Computed values

SnSiO4 [Pc, no. 7] | DFT-PBEsol | bulk modulus K 13 GPa
HfNb2Mo3N6 [P-62m] | r2SCAN+SOC | density of electronic states g(E) within roughly 0.4 eV on either side of the Fermi level 0.338 states/eV per atom